First-principles data

- amorphous InGaZnO4 of low density (4.75 g/cm³), O atom (bonded to 1 In and 2 Zn; 3.71 Å from the defect) at interstitial H (charge -1; as a hydroxyl; nearest metals Zn at 2.5 Å, Zn at 2.5 Å, Zn at 3.2 Å, Ga at 3.6 Å and In at 3.6 Å): r²SCAN (remark: such values missed their lab check; a learned potential made the glass; metals trap two of the electrons, and in HSE06 such forms are almost never as stable as charge +1) quadrupole coupling C_Q of ¹⁷O 4.63 MHz, field-gradient asymmetry η 0.89